{"compound": "Ba2Sr6RhPt", "space_group": "Fm-3m", "method": "DFT-r2SCAN", "average Bader volume of Ba [Å³]": 57.4, "average Bader volume of Sr [Å³]": 31.9, "average Bader volume of Rh [Å³]": 67.0, "average Bader volume of Pt [Å³]": 62.2}
{"compound": "Br8 Cu1 Tl2 U1", "space_group": "P2/m", "method": "r2SCAN+U shifted to the HSE06 gap", "computed energy difference ΔE (absorption onset minus band gap) [eV]": 0.05, "lowest photon energy with direct absorption coefficient α_dir ≥ 10 μm⁻¹ [eV]": 1.33, "absorption coefficient at 589 nm from direct transitions [per μm]": 2.2, "ideal PCE at 0.5 μm absorber thickness (direct transitions only) [%]": 30.3}
{"compound": "Bi1 O4 V1", "space_group": "Cmcm", "observed": "Bi1 O4 V1 (C2/c): bulk modulus 150 GPa; Bi1 O4 V1 (pucherite, Pbcn): density 6.57 g/cm³", "method": "DFT-r2SCAN", "shear modulus [GPa]": 28.4, "tensile modulus [GPa]": 73.7, "Poisson's ratio ν": 0.30, "density [g/cm^3]": 5.59, "bulk modulus under hydrostatic loading [GPa]": 50.5, "AU": 1.7}
{"compound": "CsTl2VSe4", "space_group": "I-42m", "method": "r2SCAN+rVV10", "mh (∥ ab) [m_e]": 0.91, "c-axis hole effective mass [m_e]": 1.5}
{"compound": "LiSrBi", "space_group": "Pnma", "method": "r2SCAN+rVV10", "size of the Sr NMR quadrupolar coupling CQ [MHz]": 12.6, "highest NQR transition frequency for Sr [MHz]": 2.09, "electric field gradient (EFG) Vzz at bismuth nuclei [×10²¹ V/m²]": 10.0, "asymmetry parameter η of the Bi EFG tensor": 0.18, "size of the Bi NMR quadrupolar coupling CQ [MHz]": 102, "highest NQR transition frequency for Bi [MHz]": 17.0}
{"compound": "As1 P1 Zn3", "space_group": "P2_1/m", "method": "DFT-HSE06", "computed bandgap [eV]": 0.4}
{"compound": "Cs2 H6 In1 K1", "space_group": "Fm-3m", "method": "DFT-r2SCAN", "computed bandgap [eV]": 2.5}
{"compound": "SrPdVO5", "space_group": "P-1", "method": "DFT-r2SCAN", "mh at 3° to [001] [m_e]": 1.2, "effective hole mass 10° away from the [1−10] direction [m_e]": 12, "effective hole mass 24° away from the [110] direction [m_e]": 24}
{"compound": "Al1 Hf8", "space_group": "I4/mmm", "method": "DFT-r2SCAN", "imaginary part of the interband dielectric function at 3 eV": 12, "imaginary part of the interband dielectric function at 5 eV": 9.5}
{"compound": "La2Pd3AuGe4", "space_group": "P-4m2", "method": "DFT-r2SCAN", "density of states at the Fermi energy including spin-orbit interaction [per eV per atom]": 0.42}
{"compound": "Pt3Ag", "space_group": "P4/mmm", "method": "DFT-r2SCAN", "average partial charge on platinum by Bader partitioning [e]": -0.08, "average partial charge on silver by Bader partitioning [e]": 0.24}
{"compound": "Al1 Cu1 Sr2", "space_group": "Amm2", "method": "DFT-r2SCAN", "ΔHf [eV/atom]": -0.1}
{"compound": "As4 Ba2 Ga2 Sr1", "space_group": "C2/m", "method": "r2SCAN+rVV10", "barycentre of the filled part of the As 4s band referenced to the valence band edge Ev [eV]": -10.22, "electron occupation of the 4p subshell per arsenic atom": 4.3, "barycentre of the filled part of the As 4p band referenced to the valence band edge Ev [eV]": -2.18}
{"compound": "Ag1 Dy1 Eu1 S3", "space_group": "C2/m", "method": "DFT-r2SCAN", "remark": "4f levels left out", "computed bandgap [eV]": 0.0}
{"compound": "Po2 Se3", "space_group": "C2/m", "method": "r2SCAN+rVV10", "450 nm reflectance [%]": 71, "550 nm reflectance [%]": 71, "633 nm reflectance [%]": 69, "650 nm reflectance [%]": 68}
{"compound": "Mo1 O6 W1 Zn2", "space_group": "P2_1/c", "method": "r2SCAN+U", "electron occupation of the 3d subshell per zinc atom": 9.9, "barycentre of the filled part of the Zn 3d band referenced to the valence band edge Ev [eV]": -6.21, "electron occupation of the 5d subshell per tungsten atom": 3.3, "barycentre of the filled part of the W 5d band referenced to the valence band edge Ev [eV]": -5.03, "electron occupation of the 4d subshell per molybdenum atom": 4.1, "barycentre of the filled part of the Mo 4d band referenced to the valence band edge Ev [eV]": -3.24}
{"compound": "Ba2 Ga1 Ge1 Pt6", "space_group": "R-3m", "method": "DFT-r2SCAN", "shear modulus [GPa]": 28.6, "tensile modulus [GPa]": 79.0, "Poisson's ratio ν": 0.38, "density [g/cm^3]": 12.1, "bulk modulus under hydrostatic loading [GPa]": 112, "AU": 1.9}
{"compound": "C10H8ClN3O2Zn", "space_group": "P-1", "method": "r2SCAN+rVV10", "electric field gradient (EFG) Vzz at zinc nuclei [×10²¹ V/m²]": -4.99, "asymmetry parameter η of the Zn EFG tensor": 0.83, "size of the Zn NMR quadrupolar coupling CQ [MHz]": 14.7, "highest NQR transition frequency for Zn [MHz]": 4.01, "electric field gradient (EFG) Vzz at chlorine nuclei [×10²¹ V/m²]": 10.2, "asymmetry parameter η of the Cl EFG tensor": 0.06}
{"compound": "BaZrGe2O7", "space_group": "C2", "method": "DFT-r2SCAN", "shear modulus [GPa]": 50.5, "tensile modulus [GPa]": 131, "Poisson's ratio ν": 0.30, "density [g/cm^3]": 5.05, "bulk modulus under hydrostatic loading [GPa]": 102, "AU": 1.9}
{"compound": "La1 O6 Ru1 Sc1", "space_group": "P312", "method": "DFT-r2SCAN", "magnetization M [μB per atom]": 0.2}
{"compound": "Ba2PtAu", "space_group": "Amm2", "method": "DFT-r2SCAN", "maximum ρλ over the transport axes [×10⁻¹⁶ Ω m²]": 25.1}
{"compound": "Tl2U3TiO12", "space_group": "R-3m", "method": "DFT-r2SCAN", "effective mass of electrons in the (001) plane [m_e]": 9.8, "me* along c [m_e]": 15}
{"compound": "Al4 Ir1 Rh1 Y2", "space_group": "Amm2", "method": "DFT-r2SCAN", "real part of the dielectric constant at a wavelength of 633 nm": -3.4, "optical dielectric constant (imaginary part, 633 nm)": 17}
{"compound": "Au1 Mo1 Ta1", "space_group": "P2_1/m", "method": "DFT-r2SCAN", "ΔHf [eV/atom]": -0.1}